Simulation summary

According to HISS, a Ge vacancy near the interface of SiO2 on Si0.5Ge0.5(001) strained to Si (4.9 Å into the Si0.5Ge0.5 from interface 2, at a site bonded to 2 Ge + 2 Si) (remark: one site in one model; not converged with the cell's size; the same calculation in HSE06 missed its lab check) has a transition level above valence band of Si0.5Ge0.5 (+1/0) of 0.03 eV and a transition level above valence band of Si0.5Ge0.5 (0/-1) of 0.35 eV.